Calculations on tetragonal Sr4Ti3IrO12 (strontium titanium iridium oxide) in P4/m with r2SCAN yield an average Sr vibrational frequency ωav of 126 1/cm, an average Ti vibrational frequency ωav of 302 1/cm, an average Ir vibrational frequency ωav of 202 1/cm and an average O vibrational frequency ωav of 403 1/cm.

With r2SCAN, we obtain for MoSi2-type Zr2Pd an average Zr vibrational frequency ωav of 157 1/cm and an average Pd vibrational frequency ωav of 84 1/cm.

Calculations on BaFe2(P2O7)2 in C2/c with r2SCAN+U yield an average Ba vibrational frequency ωav of 82 1/cm, an average Fe vibrational frequency ωav of 250 1/cm, an average P vibrational frequency ωav of 643 1/cm and an average O vibrational frequency ωav of 516 1/cm.

With r2SCAN, we obtain for cubic Sc6Co16Si7 (scandium cobalt silicide) in Fm-3m an average Sc vibrational frequency ωav of 213 1/cm, an average Co vibrational frequency ωav of 218 1/cm and an average Si vibrational frequency ωav of 312 1/cm.